Computed values

| formula | space group | case | theory | remark | result |
|---|---|---|---|---|---|
| BeCd₃Se₂Te₂ | C2, No. 5 | - | SevenNet-0 (machine-learned potential) | - | formation energy from the elements -0.54 eV/atom |
| RuGa2 | Fddd | +1% biaxial strain in the (100) plane | r²SCAN | without LO-TO splitting | highest Γ-point phonon frequency 283 cm^-1 |